Calculated properties

compound, space group, method, ΔHf [eV atom⁻¹], measured
lithium chloride, "P63/mmc, hexagonal", DFT-PBEsol, -1.86, "LiCl (Fm-3m): formation enthalpy = -408.6 kJ/mol, or -2.117 eV/atom (298 K)"
MnNiCu2, "I4/mmm, tetragonal", MACE-MPA-0 (machine-learned potential), -0.03, -